Simulation summary

When Fe₅RhPt₂ (space group I4/mmm, tetragonal) (biaxially strained by +1% in the (001) plane) is calculated with PBEsol (remark: doubtful), the energy relative to the unstrained cell is 1.781 meV/atom.

We ran LDA on Ca₂Zn₄AlSn₃ (space group C222, orthorhombic) and found that its energy of formation is -0.29 eV per atom.

We ran PET-OMat-S (machine-learned potential) on RhNi3Cu3Al (space group R3m) and found that its volume is 11.9 Å³ per atom.

We ran PBEsol on YGe₂ (space group I4/mmm, tetragonal) and found that its density of states within about 0.2 eV of the Fermi level is 0.672 states/eV per atom, its mean Fermi velocity is 4.989 10⁵ m/s and its energy relative to the AlB2 type structure is 98.49 meV/atom.

We ran r²SCAN+D3(BJ) on SiH8 (space group I-4m2) (at 1 GPa) and found that its volume is 9.3 Å³ per atom.

We ran HSE06+D3(BJ) on C₁₅H₁₀O₂ (space group P1̄, triclinic) (under 2 GPa pressure) (remark: without LO-TO splitting) and found that its top optical phonon is 3278 cm⁻¹.

We ran r²SCAN+D3(BJ) on ZnS₂C₂Se₆F₆ (space group R3̄, rhombohedral) (remark: doubtful: the gap is so narrow that the bands may be crossed or inverted) and found that its theoretical band gap is 0.12 eV.

When C₁₀H₈Cl₂F₂N₂Pt (space group P1̄, triclinic) (under 0.5 GPa pressure) is calculated with rVV10, the theoretical band gap is 2.22 eV.

We ran LDA on elpasolite cesium silver bismuth bromide (under 3 GPa pressure) and found that its mean electron mass is 0.27 electron masses.

We ran SevenNet-l3i5 (machine-learned potential) on PbMgYTaO₆ (space group F4̄3m, cubic) and found that its energy of formation is -2.49 eV per atom.

We ran rSCAN on Ti₆Ga₂C (space group P4/mmm, tetragonal) and found that its density of states within about 0.2 eV of the Fermi level is 0.962 states/eV per atom.

We ran PBEsol on Ba₂Au₃ (space group R3̄m, rhombohedral) and found that its volume is 30.4 Å³ per atom.